Simulation summary

Task: estimate the LDA result for Pd5In2 (Cccm, #66).
Answer: density of states within about 0.4 eV of the Fermi level 0.399 states/eV per atom

Task: estimate the HSE06 result for Ni12MgSi3 (P4/mmm, #123).
Answer: density of states within about 0.4 eV of the Fermi level 0.218 states/eV per atom, spin polarisation near the Fermi level 23.53 % and largest spin moment on one atom 0.714 μB